First-principles data

PBEsol run on Ca3Hf3Cd2C2 (P-4m2), +3% biaxial strain in the (001) plane (remark: doubtful: the average over energy may be far from the value at the Fermi level itself, and can even change the other way) finished: DOS near E_F (about ±0.2 eV) = 0.862 states/eV per atom
PBEsol run on W2N (P-3m1, trigonal), using the Ta2N cell parameters finished: DOS near E_F (about ±0.2 eV) = 0.793 states/eV per atom, ⟨v_F⟩ = 5.590 10⁵ m/s
PBEsol run on TaWMoN3 (P3m1, trigonal) finished: DOS near E_F (about ±0.2 eV) = 0.473 states/eV per atom, Drude ħω_p (rms average over x, y and z) = 5.564 eV, Drude ħω_p (ab-plane component) = 5.820 eV, bare c-axis plasma frequency ω_p,c = 5.012 eV, orientationally averaged ρλ figure of merit = 8.396 10⁻¹⁶ Ω m², basal-plane ρλ = 7.718 10⁻¹⁶ Ω m²
PBEsol+SOC run on CuGaAl (Fmmm, orthorhombic) finished: DOS near E_F (about ±0.2 eV) = 0.321 states/eV per atom
PBE+D3(BJ) run on WReS3Se (P3m1, trigonal) finished: DOS near E_F (about ±0.2 eV) = 0.464 states/eV per atom, spin polarization near the Fermi level = 18.93 %, highest spin moment of any atom = 0.445 μ_B
r2SCAN+rVV10 run on B2 CoAl finished: DOS near E_F (about ±0.2 eV) = 0.355 states/eV per atom, ⟨v_F⟩ = 3.299 10⁵ m/s
PBE run on WMoSi4 (Cmmm, orthorhombic) (remark: doubtful) finished: DOS near E_F (about ±0.2 eV) = 0.086 states/eV per atom
WC run on Li3Na (Fm-3m) finished: DOS near E_F (about ±0.2 eV) = 0.463 states/eV per atom, ⟨v_F⟩ = 8.264 10⁵ m/s
PBEsol run on RuNiGe4 (R-3m), on the lattice of RuNiSi4 finished: DOS near E_F (about ±0.2 eV) = 0.349 states/eV per atom
GFN1-xTB (tight binding) run on ZrWSe5 (I4mm), at 6 GPa finished: DOS near E_F (about ±0.2 eV) = 0.547 states/eV per atom
PBEsol run on GdLaAg4Sn4 (P4mm, tetragonal), (110) plane strained biaxially by +2%, remaining dimensions unchanged (remark: doubtful) finished: DOS near E_F (about ±0.2 eV) = 0.632 states/eV per atom, spin polarization near the Fermi level = -39.30 %
LDA+SOC run on gray antimony (Sb), (0001) plane strained biaxially by -1.5%, remaining dimensions unchanged (remark: doubtful) finished: DOS near E_F (about ±0.2 eV) = 0.098 states/eV per atom